Computed values

Crystal	System	Functional	Remark	Energy of the initial state relative to the neutral passivated site alone [eV]	Energy of the transition state relative to the neutral passivated site alone [eV]	Energy of the final state relative to the neutral passivated site alone [eV]
an As dangling bond (backed by two Ga and one Al) near the interface of Al2O3 on As-terminated GaAs(001)	1.0 Å into the GaAs from interface 2, the lower As-terminated (001) face of GaAs against Al2O3, total charge 0, reaction: As-H → bare As + H on a nearby anion	RPBE	one path at one site in one model; not checked against measurements	0.07	1.69	1.29